Calculations on VBGe2 in R3m with DFT-PBE yield a formation energy of 0.6 eV/atom.
With LAK, we obtain for PbSi7C5Ge3 in Pm (remark: doubtful: it includes the strain energy of another functional's geometry) a formation energy of 0.4 eV/atom.
Calculations on tetragonal CrV4N5 in I4/m, no. 87 with SevenNet-l3i5 (machine-learned potential) yield a formation energy of -0.9 eV/atom.
With DFT (r2SCAN), we obtain for cubic AlLi2Ti in Fm-3m, no. 225 a formation energy of 0.1 eV/atom.
With PW91, we obtain for monoclinic Al2ScYN4 in C2, no. 5 a formation energy of -1.4 eV/atom.
Calculations on trigonal Ta3Zr3C4Ge2 in P3m1, no. 156 with rev-vdW-DF2 yield a formation energy of 0.0 eV/atom.
With DFT (r2SCAN), we obtain for CsCl-type RuSi in Pm-3m a formation energy of -0.6 eV/atom. In experiments on RuSi (phase not stated), the formation enthalpy is -84.098 kJ/mol.
Calculations on orthorhombic VTa2CN2 in Amm2, no. 38 with LAK (remark: doubtful: it includes the strain energy of another functional's geometry) yield a formation energy of -0.9 eV/atom.
Calculations on cubic AlCuAuLi in F-43m, no. 216 with DFT-PBEsol yield a formation energy of -0.3 eV/atom.
Calculations on trigonal Mo4Ti8CN3 in P-3m1, no. 164 with WC (remark: doubtful: it includes the strain energy of another functional's geometry) yield a formation energy of -0.9 eV/atom.
With DFT-PBE, we obtain for hexagonal AlW3C2 in P63/mmc, no. 194 a formation energy of 0.1 eV/atom.
With DFT (r2SCAN), we obtain for monoclinic W3NbS4Se4 in Pm, no. 6 (remark: doubtful: it includes the strain energy of another functional's geometry) a formation energy of -0.8 eV/atom.
With r2SCAN+rVV10, we obtain for hexagonal ZnC6 in P6/mmm, no. 191 a formation energy of 0.2 eV/atom.
With DFT-PBEsol, we obtain for rhombohedral V3Na2Cl8 in R-3m, no. 166 (remark: not the ground state) a formation energy of -1.6 eV/atom.
With DFT-PBE, we obtain for trigonal PbSi3C4 in P3m1, no. 156 a formation energy of 0.4 eV/atom.
Calculations on LiAgB2Ge2 in P-3m1 with revPBE (remark: doubtful: it includes the strain energy of another functional's geometry) yield a formation energy of 0.3 eV/atom.
Calculations on monoclinic Sn2MnLiF11 in C2/m, no. 12 with PBE+U yield a formation energy of -2.9 eV/atom.
With MACE-MPA-0 (machine-learned potential), we obtain for cubic W3Mo in Fm-3m, no. 225 a formation energy of 0.0 eV/atom.
Calculations on SrPbTi2O6 in P4/mmm with SCAN yield a formation energy of -3.1 eV/atom.
Calculations on monoclinic Ni3PdGe4 in Pm, no. 6 with LAK (remark: doubtful: it includes the strain energy of another functional's geometry) yield a formation energy of -0.2 eV/atom.
Calculations on hexagonal ZnMgSe2 in P63mc, no. 186 with PET-MAD-S 1.6 (machine-learned potential) yield a formation energy of -1.2 eV/atom.
With DFT-PBE, we obtain for Ga3AlSb4 in P3m1 a formation energy of -0.1 eV/atom.
Calculations on orthorhombic NiZnCsF6 in Imma, no. 74 with PBE+U yield a formation energy of -2.5 eV/atom.
With DFT-PBEsol, we obtain for tetragonal AlMnLa2Se6 in P4/mmm, no. 123 a formation energy of -1.1 eV/atom.
Calculations on rhombohedral WNb in R-3m, no. 166 with DFT-PBEsol yield a formation energy of 0.4 eV/atom.
With PET-OMAD-S+D3(BJ) (machine-learned potential), we obtain for trigonal Ga4Se3S in P3m1, no. 156 a formation energy of -0.6 eV/atom.
Calculations on tetragonal Ni2MnCo2Al5 in P4/mmm, no. 123 with MACE-MPA-0 (machine-learned potential) yield a formation energy of -0.6 eV/atom.
Calculations on monoclinic AlScN2 in C2/m, no. 12 with DFT-PBE (remark: doubtful: it includes the strain energy of another functional's geometry) yield a formation energy of -1.5 eV/atom.
With DFT (LDA), we obtain for ZnO in P42/mnm a formation energy of -1.7 eV/atom. In the lab, ZnO (P63mc) shows a formation enthalpy of -83.17 kcal/mol (powder, 298 K, inactive, BET 0.5 m2/g).
Calculations on trigonal CuAu2ClBr2 in P3m1, no. 156 with PBE+D3(BJ) yield a formation energy of 0.0 eV/atom.
With PET-MAD-S 1.6 (machine-learned potential), we obtain for rhombohedral W3Hf3Sb2 in R32, no. 155 a formation energy of 0.0 eV/atom.
With DFT (LDA), we obtain for monoclinic In2Au2SSe3 in C2, no. 5 a formation energy of -0.3 eV/atom.